Calculated properties

r²SCAN gives P on C's site next to P on Si's site in 4H-SiC in P63mc (4H polytype, charge 0, Cs symmetry, local vibrational mode: the 3rd highest of 3, mostly of atoms other than the defect's P, in a phonon gap) a share of the mode's kinetic energy (on a C 1.81 Å from the defect's P) of 0.25, a share of the mode's kinetic energy (on a C 1.82 Å from the defect's P, the higher in share of 2 such) of 0.22, a share of the mode's kinetic energy (on a C 1.82 Å from the defect's P, the lower in share of 2 such) of 0.17, a share of the mode's kinetic energy (on a Si 2.55 Å from the defect's P) of 0.04, a share of the mode's kinetic energy (on a Si 2.56 Å from the defect's P) of 0.03 and a share of the mode's kinetic energy (on a Si 2.54 Å from the defect's P) of 0.03.
r²SCAN gives magnesium replacing indium adjacent to nitrogen replacing phosphorus in cubic InP in #216 (charge -1, C3v symmetry, local vibrational mode: the 3rd highest of 4, in a phonon gap) a share of the mode's kinetic energy (on the defect's Mg) of 0.42, a share of the mode's kinetic energy (on a P 2.60 Å from the defect's Mg, the highest in share of 3 such) of 0.09, a share of the mode's kinetic energy (on a P 2.60 Å from the defect's Mg, the 2nd highest in share of 3 such) of 0.09, a share of the mode's kinetic energy (on a P 2.60 Å from the defect's Mg, the 3rd highest in share of 3 such) of 0.06, a share of the mode's kinetic energy (on the defect's N) of 0.05 and a share of the mode's kinetic energy (on an In 2.23 Å from the defect's N, the highest in share of 3 such) of 0.05.
r²SCAN gives carbon replacing arsenic adjacent to an arsenic vacancy in zincblende GaAs (charge +2, Cs symmetry, local vibrational mode: the 3rd highest of 3, mainly a stretch of Ga-C) a share of the mode's kinetic energy (on the defect's C) of 0.93, a share of the mode's kinetic energy (on a Ga 2.08 Å from the defect's C) of 0.04 and an angle of the motion from a ⟨111⟩ direction (for the defect's C) of 9 degrees.
r²SCAN predicts that germanium replacing gallium adjacent to a nitrogen self-interstitial in wurtzite GaN (charge +1, C1 but nearly Cs symmetry, local vibrational mode: the 4th highest of 4, in a phonon gap) has a share of the mode's kinetic energy (on the defect's N) of 0.35, a share of the mode's kinetic energy (on an N 1.34 Å from the defect's N) of 0.34, a share of the mode's kinetic energy (on a Ge 1.81 Å from the defect's N) of 0.08, a share of the mode's kinetic energy (on a Ga 1.91 Å from the defect's N) of 0.05 and an angle of the motion from the c axis (for the defect's N) of 59 degrees.
r²SCAN gives silicon replacing indium adjacent to zinc replacing indium in bixbyite In2O3 in #206 (charge 0, C1 symmetry, local vibrational mode: the 2nd highest of 4 found about its light atoms, mainly a stretch of O-Si) (remark: the structure may be metastable in r2SCAN) a share of the mode's kinetic energy (on an O 1.69 Å from the defect's Si, the higher in share of 2 such) of 0.54, a share of the mode's kinetic energy (on the defect's Si) of 0.21, a share of the mode's kinetic energy (on an O 1.69 Å from the defect's Si, the lower in share of 2 such) of 0.18, a share of the mode's kinetic energy (on an O 1.66 Å from the defect's Si) of 0.03 and an angle of the motion from a ⟨110⟩ direction (for the defect's Si) of 16 degrees.
r²SCAN predicts that carbon replacing arsenic adjacent to the hydrogen interstitial in zincblende AlAs (charge 0, C3v symmetry, local vibrational mode: the 7th highest of 9, in a phonon gap) has a share of the mode's kinetic energy (on a nearby As, the 3rd highest in share of 3 such) of 0.07.
r²SCAN gives N on Se's site next to N on Se's site in 2H-WSe2 in P63/mmc (2H polytype, at the measured lattice, charge 0, Cs symmetry, local vibrational mode: the 5th highest of 8) a share of the mode's kinetic energy (on one of the defect's two N) of 0.87, a share of the mode's kinetic energy (on the other of the defect's two N) of 0.09 and an angle of the motion from the c axis (for one of the defect's two N) of 79 degrees.
r²SCAN predicts that Mg on Sc's site next to N on O's site in cubic Sc2O3 in Ia-3 (charge +1, C1 symmetry, local vibrational mode: the only one, mainly a stretch of O-N) has a share of the mode's kinetic energy (on the defect's N) of 0.55, a share of the mode's kinetic energy (on an O 1.41 Å from the defect's N) of 0.44 and an angle of the motion from a ⟨110⟩ direction (for the defect's N) of 8 degrees.
r²SCAN gives a germanium vacancy adjacent to the hydrogen interstitial in rutile GeO2 (charge -3, Cs symmetry, local vibrational mode: the 2nd highest of 2, a bend or wag of H across its bond to O) a share of the mode's kinetic energy (on the defect's H) of 0.87, a share of the mode's kinetic energy (on an O 0.99 Å from the defect's H) of 0.11 and an angle of the motion from the c axis (for the defect's H) of 64 degrees.
r²SCAN gives Ag on Zn's site next to Si on Zn's site in wurtzite ZnO in P63mc (charge +1, C1 symmetry, local vibrational mode: the 4th highest of 5, mostly of atoms other than the defect's Si) a share of the mode's kinetic energy (on an O 1.67 Å from the defect's Si, the higher in share of 2 such) of 0.32, a share of the mode's kinetic energy (on an O 1.67 Å from the defect's Si, the lower in share of 2 such) of 0.27, a share of the mode's kinetic energy (on an O 1.66 Å from the defect's Si) of 0.26, a share of the mode's kinetic energy (on an O 1.63 Å from the defect's Si) of 0.10 and a share of the mode's kinetic energy (on the defect's Si) of 0.04.
r²SCAN gives a nitrogen vacancy adjacent to the hydrogen interstitial in wurtzite AlN (charge -2, Cs symmetry, local vibrational mode: the highest of 3) a share of the mode's kinetic energy (on the defect's H) of 0.98 and an angle of the motion from the c axis (for the defect's H) of 90 degrees.
r²SCAN predicts that nitrogen replacing oxygen adjacent to silicon replacing lanthanum in hexagonal La2O3 in #164 (charge +2, at a 4-fold site of O, C1 symmetry, local vibrational mode: the highest of 5, shared by the defect's N and Si) has a share of the mode's kinetic energy (on the defect's Si) of 0.40, a share of the mode's kinetic energy (on an O 1.65 Å from the defect's Si) of 0.36, a share of the mode's kinetic energy (on the defect's N) of 0.12, a share of the mode's kinetic energy (on an O 1.66 Å from the defect's Si) of 0.06, a share of the mode's kinetic energy (on an O 1.53 Å from the defect's N) of 0.04 and an angle of the motion from the c axis (for the defect's Si) of 83 degrees.
r²SCAN predicts that C on Al's site next to La on Al's site in alpha-Al2O3 in R-3c (charge +1, C1 symmetry, local vibrational mode: the highest of 3) has a share of the mode's kinetic energy (on the defect's C) of 0.74, a share of the mode's kinetic energy (on an O 1.28 Å from the defect's C) of 0.17, a share of the mode's kinetic energy (on an O 1.30 Å from the defect's C) of 0.05 and an angle of the motion from the c axis (for the defect's C) of 89 degrees.
r²SCAN predicts that Ta on Mo's site next to interstitial H in 2H-MoS2 in P63/mmc (2H polytype, at the measured lattice, charge 0, C2v symmetry, local vibrational mode: the highest of 4) has a share of the mode's kinetic energy (on the defect's H) of 0.99 and an angle of the motion from the c axis (for the defect's H) of 90 degrees.
r²SCAN predicts that phosphorus replacing silicon adjacent to the fluorine interstitial in zincblende Si0.5Ge0.5 (an ordered alloy, charge 0, Cs symmetry, local vibrational mode: the 2nd highest of 7, mostly of atoms other than the defect's F and P) has a share of the mode's kinetic energy (on a Si 1.83 Å from the defect's F) of 0.31, a share of the mode's kinetic energy (on a nearby Si) of 0.07, a share of the mode's kinetic energy (on a Ge 2.46 Å from the defect's P) of 0.06, a share of the mode's kinetic energy (on a nearby Ge, the higher in share of 2 such) of 0.03 and a share of the mode's kinetic energy (on a nearby Ge, the lower in share of 2 such) of 0.02.
r²SCAN gives lithium replacing hafnium in monoclinic HfO2 (charge -1, C1 symmetry, local vibrational mode: the only one, mainly a stretch of O-O) (remark: may lie within the host's longitudinal optical band) a share of the mode's kinetic energy (on an O 1.49 Å from the defect's O) of 0.51 and a share of the mode's kinetic energy (on the defect's O) of 0.49.